DFT results

With DFT-PBEsol, we obtain for the band of the C-H stretch of CH3 bonded to two Rh (the higher in wavenumber of 2 such; one mode per cell) at the reacting site after the step OMe* → O* + CH3* (earlier: OMe is adsorbed alone) on bare Rh(111) (1.0 nm² cell) (remark: not checked against measurements; the product may have lower forms) an IR band intensity per simulation cell (electric field along the surface normal) of 0.0 km/mol.

Calculations on the band of the symmetric C-H stretch of CH3 bonded to Si (one mode per cell) at the reacting site after the step SiH3CH3(g) → SiH2CH3* + H* (at the two atoms of one dimer (bare Si and bare Si)) on clean Si0.25Ge0.75(001) (2 × 1) (cell area 2.5 nm²) with r2SCAN+rVV10 (remark: not checked against measurements; the product may have lower forms) yield an IR band intensity per simulation cell (electric field along the surface normal) of 0.0 km/mol.